1. tetragonal TaRbCs₂O₈ (#121), biaxial ε∥ = +3%, (001) plane: PBE calculated minimum direct band gap 3.730 eV
2. orthorhombic Na₂GeS₃ (#36): LDA calculated minimum direct band gap 2.316 eV
3. monoclinic Al₂Mg₃N₄ (#15), biaxial ε∥ = +3%, (100) plane: HSE06@PBE calculated minimum direct band gap 3.597 eV
4. HfSn3S8 (P2/m), +0.5% biaxial strain in the (001) plane: HSE06@PBE calculated minimum direct band gap 1.563 eV
5. rhombohedral Sc₅InN₆ (#155): PBE calculated minimum direct band gap 1.960 eV
6. yavapaiite-type SnBaP₂O₈: HSE06 calculated minimum direct band gap 5.626 eV [experiment: optical gap 3.65 eV (UV absorption edge, UV-Vis absorption)]
7. orthorhombic dicalcium germanide (#62), biaxial ε∥ = -0.5%, (001) plane: HSE06@PBE calculated minimum direct band gap 0.806 eV
8. SrAl2TiO6 (P4/mmm), on the lattice of BaAl2TiO6: PBEsol calculated minimum direct band gap 0.797 eV